[HSE06] NaZnInWN4 in Pc: theoretical direct band gap = 3.50 eV, density = 6.51 g/cm3, signed distance to the hull of all other phases (positive above) = 18 meV atom⁻¹